With r2SCAN meta-GGA, we obtain for cubic KTlCl2 (space group #225) a high-frequency dielectric constant ε∞ (r2SCAN) of 3.62.
Calculations on monoclinic Cu2AlRhO4 (space group #10) (temperature: 300) with Boltzmann equation in r²SCAN yield a lattice thermal conductivity (κxx + κyy + κzz)/3 at room temperature in r2SCAN of 43.9 W m⁻¹ K⁻¹, a lattice thermal conductivity along the least conductive direction at room temperature (BTE, r2SCAN) of 31.94 W m⁻¹ K⁻¹, a highest-to-lowest directional ratio of lattice thermal conductivity κl at room temperature obtained by solving the BTE with r2SCAN force constants of 1.76, a mean relative spectral width of the phonon modes at room temperature from Boltzmann transport theory at the r²SCAN level of 0.7 % and a wave-like tunneling fraction of the lattice thermal conductivity at room temperature from the Boltzmann transport equation with r2SCAN of 0.0 %.
With linear response in PBEsol, we obtain for cubic La3AlO (space group #221) an electron-phonon interaction constant λ of 0.30.
Calculations on NbO(PO4) (space group P4/nmm) with r2SCAN meta-GGA yield a frequency shift per unit pressure of the highest Gamma-point phonon of 7.06 cm⁻¹ per GPa, a Grüneisen parameter γ of the highest Γ-point mode of 0.62, a pressure slope dν/dP of the highest-wavenumber Raman band of 6.45 cm⁻¹ per GPa, a min. mode Gruneisen parameter at Γ (wavenumbers over 50 cm⁻¹) of -2.67, a bulk modulus under hydrostatic pressure of 99 GPa and a maximum phonon frequency ω_max at the Gamma point (no NAC) of 1135 cm⁻¹.